1. PdSe (space group P42/mmc): DFT (LDA) calculated band gap 0.00 eV; vs expt.: PdSe (P42/m): band gap 0.2 eV (thermal gap)
2. alpha-quartz SiO2, (0001)-oriented surface, slab thickness = 5.5 Å: DFT-PBE calculated band gap 3.42 eV; vs expt.: bulk SiO2 (quartz, P3121): band gap 9.0 eV (approximate)
3. MgSb2 (space group P21/m), (010)-oriented surface, slab thickness = 6.1 Å: DFT-PBEsol calculated band gap 0.00 eV
4. Sc2OSSe (space group P63mc), (11-20)-oriented surface, slab thickness = 3.6 Å: DFT-PBEsol calculated band gap 1.94 eV
5. InAlSc3N5 (space group P2/m): DFT-PBEsol calculated band gap 0.89 eV
6. NiCu4, (001) film, about 11 Å thick ({311} on the underlying cubic axes), with Al for the outermost Cu: BLYP calculated band gap 0.00 eV
7. SnGeHf2O6, two-dimensional (2D) nanosheet: PBE0@PBE calculated band gap 5.10 eV
8. K3P (space group P63/mmc), (0001)-oriented surface, slab thickness = 14.6 Å: DFT (LDA) calculated band gap 0.28 eV
9. Nb3CN2 (space group P-6m2), (11-20) surface, 9.0 Å film: r2SCAN+D3(BJ) calculated band gap 0.00 eV
10. Sb4SeS5, two-dimensional (2D) nanosheet: HSE03 calculated band gap 1.68 eV
11. MoGeSi (space group C2/m): DFT-PBEsol calculated band gap 0.00 eV
12. AlGaSb2 (space group P3m1): DFT (r2SCAN) calculated band gap 0.37 eV